We ran DFT (LDA) on a 6-layer WS2 stack with stacking sequence AbA CaC BcB CaC AbA BcB from bottom to top (atomic planes listed from the bottom, A/B/C for anions and a/b/c for cations) (remark: not checked against measurements) and found that its distance between neighboring atomic planes at the interface of layers 1 and 2 from the bottom is 2.934 Å, its distance between neighboring atomic planes at the interface of layers 2 and 3 from the bottom is 2.943 Å, its distance between neighboring atomic planes at the interface of layers 3 and 4 from the bottom is 2.944 Å, its distance between neighboring atomic planes at the interface of layers 4 and 5 from the bottom is 2.941 Å and its distance between neighboring atomic planes at the interface of layers 5 and 6 from the bottom is 2.934 Å. We ran CCSD(T)//ωB97X-D3(BJ) on the gas-phase dissociative ionization e⁻ + Si(iBu)F3 → Si(iBu)F2 + F⁺ + 2 e⁻ (remark: not checked against measurements) and found that its thermochemical threshold at 0 K is 24.44 eV. When the gas-phase dissociative ionization e⁻ + W(C2Me2)(CO)5 → W(C2Me2)(CO)4⁺ + CO + 2 e⁻ (C2Me2: 2-butyne) is calculated with r2SCAN-D4//ωB97X-D3(BJ) (remark: not checked against measurements), the thermochemical threshold at 0 K is 8.46 eV. We ran G0W0@r2SCAN + r2SCAN relaxation energies on interstitial Ni in YAG (Y3Al5O12) [Ia-3d] (remark: a lower state may be missing; less sure for a partly filled d or f shell; an unsure finite-size correction; the carriers may be the host's own; a charge may not be stable; the host's gap may be too narrow; not converged with the cell's size; not checked against measurements) and found that its (3+/4+) transition level above the valence band is 0.69 eV. We ran transition-state theory on r2SCAN+rVV10 on the reaction O-H* + Sn(tBu)(NMe2)3 → O-Sn(tBu)(NMe2)2* + HNMe2 (first ligand exchange) on hydroxylated α-Al2O3(0001) (15.3 bridging OH nm⁻²) (cell area 1.37 nm²) (remark: this method missed its lab check on barriers; a lower path may exist) and found that its log10 of the rate constant (s⁻¹) for reaction from the adsorbed state at 100 °C is 1.0, its log10 of the rate constant (s⁻¹) for reaction from the adsorbed state at 200 °C is 3.4, its log10 of the rate constant (s⁻¹) for reaction from the adsorbed state at 300 °C is 4.9 and its log10 of the rate constant (s⁻¹) for reaction from the adsorbed state at 400 °C is 6.0. We ran DFT-PBEsol on C-doped Pca2₁ HfO2 with C substituting on 1.56% of the anion sublattice and compensating O vacancies on 1.56% of O sites (homogeneous switching via polar/spacer layer exchange, stress-free Hf32CO62 cell) (remark: not checked against measurements) and found that its energy of the switched state relative to the initial state, with the dopant sites unchanged is 12.9 meV per formula unit and its c-axis spontaneous polarization, half the polarization change on switching is 49.9 μC cm⁻². We ran HSE06-D3(BJ)//r2SCAN+rVV10 on the reaction AlMe2Cl → AlMeCl* + Me* (dissociative adsorption) on clean m-HfO2(-111) (cell area 1.31 nm²) (remark: not checked against measurements) and found that its adsorption energy prior to reaction (negative values indicate binding) is -3.06 eV and its ΔE from the isolated reactants to the product at the lowest-energy site found is -2.68 eV. We ran r2SCAN molecular dynamics on the recoil ejection of SiCl2 from the surface of reconstructed a-SiO2 surface with free OH groups, further modified with 4.1 HCl per nm² (center-of-mass impulse on SiCl2 along the outward normal, with its Si atom 1.29 Å below the highest atom and 2 Si-O bonds to the substrate, cell area 1.45 nm², T = 0 K) (remark: not checked against measurements; a learned potential made the glass) and found that its estimated outward kinetic energy of the ejected SiCl2 after a recoil of 32.21 eV is 11.99 eV and its estimated outward kinetic energy of the ejected SiCl2 after a recoil of 35.39 eV is 18.79 eV. When an As-for-Ge substitution next to H at an interstitial site in rutile GeO2 [No. 136] (charge +1, spin 1/2, about C1 symmetry, nucleus: O with 2 Ge at 1.87 to 1.92 Å and 1 As at 1.95 Å, 1.95 Å from the atom with the most spin) is calculated with PBEsol on HSE06 geometries (remark: this charge is never the stable one), the isotropic part of the ¹⁷O hyperfine tensor is -98.9 MHz, the electron–nuclear dipolar coupling constant T for ¹⁷O (A∥ = A_iso + 2T) is -16.9 MHz, the nuclear quadrupole coupling constant of ¹⁷O is 8.45 MHz and the spin density integrated over the atom's Voronoi cell is 0.108 electrons. When Ta at an interstitial site in zinc-blende GaAs [No. 216] (charge +2, spin 3/2, about Td symmetry, nucleus: As with 4 Ga at 2.45 to 2.46 Å, 6.34 Å from the atom with the most spin, mean of 24 alike) is calculated with r2SCAN on HSE06 geometries (remark: the isotropic part lacks core polarization; in a test radical the isotropic part was over 25% off the all-electron value), the ⁷⁵As isotropic hyperfine coupling constant a_iso is 2.33 MHz and the ⁷⁵As anisotropic HFCC (A∥ − A_iso)/2 is 0.42 MHz. When the protonolysis reaction MoI4(g) + HCl(g) → MoClI3(g) + HI(g) is calculated with PW6B95-D3(BJ)//ωB97X-D3(BJ) (remark: the same calculation in ωB97M-V missed its lab check on transition metals' reaction enthalpies), the ΔrH(298 K) is 11.7 kJ mol⁻¹. When a Zn atom (bonded to 4 O; 2.14 Å from the defect) at an O vacancy (charge +2; the missing O was bonded to 1 In, 1 Ga and 2 Zn; nearest metals Ga at 2.0 Å, Zn at 2.1 Å, Zn at 2.5 Å, In at 2.7 Å and Ga at 3.5 Å) in non-crystalline In–Ga–Zn oxide with [In]:[Ga]:[Zn] = 1:3:2 is calculated with DFT-r2SCAN (remark: not checked against measurements; a learned potential made the glass; includes a lasting rearrangement of the glass; without the cell's charged background, about 0.2 eV higher per unit of positive charge; with the core hole its sign may differ), the initial-state zinc 1s core-electron binding energy minus its mean value in the film without defects is 0.26 eV and the initial-state ΔBE(Zn 1s) vs. the same atom without the defect is 0.49 eV. We ran DFT-r2SCAN on a vacant Te site in zinc-blende CdTe (total spin moment of 1 μB in the +1 charge state and 0 μB in the 0 charge state) (remark: one charge is never the lowest (negative U); from an extrapolated curve; such values missed their lab check) and found that its structural relaxation energy of the q = +1 state from the atomic positions of the q = 0 state is 0.52 eV. We ran r2SCAN+rVV10//rev-vdW-DF2 on CH2CHCH2* → CH2CHCH* + H* on Al/Rh-terminated RhAl(110) with 5.9 preadsorbed AlCl per nm² (supercell area of 1.01 nm²) (remark: the same calculation in rev-vdW-DF2 missed its lab check on clean surfaces' barriers; a lower path, on which other bonds change too, may exist; only an estimate, as no saddle converged) and found that its transition-state energy relative to that on the clean surface, both referenced to the gas phase is 1.89 eV. We ran rev-vdW-DF2 on the band of the Si-N stretch of NH bonded to Hf and Si (one mode per cell) at the reacting site after the step N-H* + Hf(NMe2)4 → N-Hf(NMe2)3* + HNMe2 on β-Si3N4(10-10) with 4.5 NH2/nm² and 4.5 NH/nm² (1.3 nm² surface cell) (remark: such values missed their lab check in r2SCAN+rVV10; the product may have lower forms) and found that its harmonic vibrational wavenumber ν̃ is 876 cm-1. We ran r2SCAN ΔSCF on an In atom (with a share of the trapped electrons; neighbours O at 2.10, 2.11 and 2.13 Å; nearest metal In at 2.76 Å; 1.49 Å from the defect) at an O vacancy with one H 3.4 Å away (charge -1; as H on metal; the missing O was bonded to 3 In and 1 Ga; the metals nearest to the vacant site are In at 1.5 Å, In at 2.0 Å, Ga at 2.2 Å, In at 3.3 Å and Ga at 3.6 Å) in amorphous indium-gallium oxide (1:1 In:Ga) (remark: not checked against measurements; a learned potential made the glass; metals trap two of the electrons, and in HSE06 such forms are almost never as stable as charge +1; without the cell's charged background, about 0.2 eV higher per unit of positive charge) and found that its XPS chemical shift ΔEb of the In 3d level relative to its mean in the defect-free film is -0.25 eV. We ran r2SCAN with semicore states on an In atom (bonded to 5 O at 2.07 to 2.28 Å) in amorphous In-Ga-Zn oxide (In:Ga:Zn = 1:1:2) (defect-free, quenched sample 7) (remark: such values missed their lab check, which had only other elements; a learned potential made the glass) and found that its ¹¹⁵In quadrupolar coupling constant C_Q is 319 MHz. When the first transition state in the aqueous cleavage of the Si-O bond of Si(OH)2-O in the ring Si(OH)2O(SiH2O)3 (a cluster model of SiO2) by HF (3 further explicit waters, etchant at 1 mol/L, associative path; at this point: Si-F forms and 3 H transfers) is calculated with ωB97M-V/SMD//B3LYP-D4, the WBI of the Si–O bond to the leaving group is 0.67, the partial charge on the central Si from IAO population analysis is 1.90 e, the leaving-oxygen IAO charge is -1.02 e and the Wiberg bond order (WBO) of the forming silicon–fluorine bond is 0.33. When the dissociation of adsorbed NH3 into adsorbed NH2 and H on CO-precovered Ir(111) (7.8 CO per nm²) (supercell area of 1.03 nm²) is calculated with RPBE//rev-vdW-DF2 (remark: the layer rearranges into a higher form than its reference, and a lower one may exist), the forward activation barrier from the adsorbed reactant is 1.50 eV, the reverse activation energy relative to the separately adsorbed products is 0.96 eV, the ETS relative to the gas-phase reactant is 1.42 eV and the transition-state energy relative to that on the clean surface, both referenced to the gas phase is 0.78 eV. When gaseous BH3(PMe3) (name: trihydrido(trimethylphosphine)boron) is calculated with binary-encounter-Bethe (BEB) theory on G0W0 levels//ωB97X-D3(BJ) (remark: this method missed its lab check), the total electron ionization (EI) cross-section maximum is 16.6 Å². We ran optB88-vdW//rev-vdW-DF2 on cyclo[CH2CH2CH2CH2CH]_ads → cyclo[CH2CH2CH2CHCH]_ads + H_ads at the platinum (111) surface (remark: not checked against measurements) and found that its ΔEr (each adsorbed species calculated separately) is -0.32 eV. When an O atom (bonded to 2 Ga and 1 Zn; 3.91 Å from the defect) at an O vacancy (charge +2; the missing O was bonded to 2 In, 1 Ga and 1 Zn; nearest metals In at 2.3 Å, In at 2.5 Å, Ga at 2.5 Å, Zn at 2.5 Å and In at 3.3 Å) in non-crystalline In–Ga–Zn oxide with [In]:[Ga]:[Zn] = 1:2:1 is calculated with DFT-r2SCAN (remark: not checked against measurements; a learned potential made the glass; without the cell's charged background, about 0.2 eV higher per unit of positive charge; with the core hole its sign may differ), the initial-state oxygen 1s core-electron binding energy minus its mean value in the film without defects is -0.23 eV and the initial-state ΔBE(O 1s) vs. the same atom without the defect is -0.07 eV. We ran LAK on r2SCAN geometries on an In atom (bonded to 5 O at 2.03 to 2.46 Å) in amorphous In2O3 (a-In2O3) (defect-free, melt-quenched sample 7) (remark: such values missed their lab check, which had only other elements; a learned potential made the glass) and found that its ¹¹⁵In quadrupolar coupling constant C_Q is 272 MHz. When the gas-phase oxidative addition RhCl(PF3) + CH3OH → RhH(CH3O)Cl(PF3) is calculated with transition-state theory with Eckart tunneling on ωB97M-V//ωB97X-D3(BJ) (remark: this method missed its lab check on rates; needs a change of spin, so may be far slower; another path, which needs no crossing of spins, may set the rate; may be far slower at low pressure), the base-10 logarithm of the bimolecular rate constant in cm³ molecule⁻¹ s⁻¹ for the singlet path at 100 °C in the high-pressure limit is -19.0, the base-10 logarithm of the bimolecular rate constant in cm³ molecule⁻¹ s⁻¹ for the singlet path at 200 °C in the high-pressure limit is -18.2, the base-10 logarithm of the bimolecular rate constant in cm³ molecule⁻¹ s⁻¹ for the singlet path at 300 °C in the high-pressure limit is -17.6 and the base-10 logarithm of the bimolecular rate constant in cm³ molecule⁻¹ s⁻¹ for the singlet path at 400 °C in the high-pressure limit is -17.1. We ran B3LYP-D4/C-PCM on the second transition state in the aqueous cleavage of the Ge-Ge bond of GeH-Ge at a corner of a ten-atom cage cut from germanium and capped with H, as on a (111) face (a cluster model of germanium) by OH⁻ (3 further explicit waters, etchant at 1 mol/L, direct path with no adduct; at this point: H transfer) and found that its Ge–Ge distance to the leaving group is 4.188 Å and its abs(ν_imag) is 1241 cm-1. We ran ωB97M-V/SMD//B3LYP-D4 on the aqueous-phase oxidation of In(OH)2(H2O)-AsH2 (a model cluster for InAs) with H2O2 at the In-As bond (etchant 1 mol dm⁻³, 1 additional explicit solvent water, stepwise oxidation) (remark: this method missed its lab check; includes the metal's uptake of water; the metal may hold too few waters) and found that its G_rel of the reactant complex (RC) at 25 °C, with the infinitely separated reactants set to zero is -1.6 kJ mol⁻¹, its Gibbs energy of I1 relative to the free reactants, with the bond whole and no new non-water group on the metal once the oxidant has split, at 25 °C is -251.2 kJ mol⁻¹, its Gibbs free energy change ΔG on going from the separated reactants to the second TS (In–O bond formation) at 25 °C is -241.9 kJ mol⁻¹, its Gibbs energy of the second intermediate relative to the separated reactants (with the bond whole and a new group other than water on the metal after the oxidant has split, 25 °C) is -244.9 kJ/mol, its Gibbs free energy of TS3 (In-As bond cleavage) relative to the separated reactants at 25 °C is -243.8 kJ mol⁻¹ and its ΔG(separated reactants → product complex) at 25 °C is -264.9 kJ mol⁻¹. We ran PBEsol on rescaled r2SCAN geometries on the Ti_Mo–Cl_Mo defect pair in Mo [No. 229] (2.60 Å pair in a 108-site cell, parent sites 3.15 Å apart, 4 host atoms common to both first shells) (remark: the same calculation in r2SCAN missed its lab check on indium's pairs in Cu and Ag) and found that its pair binding energy (positive when binding is favorable) is 0.166 eV. We ran RPBE//r2SCAN+rVV10 on the etch step (*Si)2SiBr2 + F(g) → (*Si)SiBr2F + *Si• (F• breaking the Si-Si back bond; once the site has reacted with 1 Br2) on (2×1)-reconstructed Si(100) carrying one Br on every dimer atom (1.18 nm² supercell) (remark: not checked against measurements; includes the strain of a crowded layer; one ligand starts as a bridge to another atom; other bonds change too) and found that its reaction energy relative to the separated reactants, at the most favorable site found is -4.25 eV. We ran HSE06 on r2SCAN geometries on a Ga atom (bonded to 5 O; 3.05 Å from the defect) at an O vacancy holding two H (charge +2; as one H on metal and a hydroxyl; the missing O was bonded to 3 Ga; nearest metals Ga at 2.0 Å, Ga at 2.1 Å, Ga at 2.3 Å, Ga at 2.8 Å and Ga at 3.1 Å) in amorphous indium-gallium oxide (1:2 In:Ga) (remark: such values missed their lab check; a learned potential made the glass) and found that its nuclear quadrupole coupling constant C_Q of ⁷¹Ga is -11.2 MHz. We ran DFT-r2SCAN on an In atom (neighbours O at 2.05, 2.06, 2.07 and 2.13 Å; nearest metal Ga at 3.17 Å; 2.19 Å from the defect) at an O vacancy (charge +2; the missing O was bonded to 3 In; nearest metals In at 2.1 Å, In at 2.2 Å, In at 2.4 Å, Ga at 3.2 Å and In at 3.3 Å) in amorphous InGaZnO4 (a-InGaZnO4) (remark: such values missed their lab check, which had only other elements; a learned potential made the glass) and found that its ¹¹⁵In quadrupolar coupling constant C_Q is -156 MHz and its asymmetry parameter η of the electric field gradient tensor is 0.70. We ran DD-RSH-CAM on a Mn-for-Sb substitution in BiSbTe3 [No. 10] (ordered alloy) (remark: a further charge may be stable; this method missed its lab check) and found that its most positive stable charge state is 0.00 e and its lowest thermodynamically stable charge state is -1 e. When a C-for-O substitution next to a Sr-for-Zr substitution in monoclinic ZrO2 (charge -1, spin 1/2, on the O site with 3 Zr at a mean 2.09 Å, about C1 symmetry, nucleus: Zr with 7 O at 2.05 to 2.27 Å, 3.13 Å from the atom with the most spin) is calculated with r2SCAN on HSE06 geometries, the spin density integrated over the atom's Voronoi cell is 0.013 electrons.